DFT results

r2SCAN+U gives Li2NiP4O12 (Cc) a magnetic moment of 0.1 μB/atom.

DFT (r2SCAN) predicts that CoPd2Ag (R3m) has a magnetic moment of 0.6 μB/atom.

DFT (r2SCAN) predicts that CoPd2Pt (P4/mmm) has a magnetic moment of 0.7 μB/atom.

DFT (r2SCAN) gives Ti20Al3Si9 (Pm) a magnetic moment of 0.0 μB/atom.

r2SCAN+rVV10 predicts that C10H14MnO9 (P-1) has a magnetic moment of 0.0 μB/atom.

DFT (r2SCAN) predicts that Hf6Fe2N (P21/c) has a magnetic moment of 0.0 μB/atom.

DFT (r2SCAN) predicts that Mn2Sn (Pnma) has a magnetic moment of 0.0 μB/atom. In the lab, Mn2Sn (P63/mmc) shows a saturation moment per atom of 0.9 μB.

r2SCAN+rVV10 predicts that Na3Bi2NpSe6 (C2/m) has a magnetic moment of 0.0 μB/atom.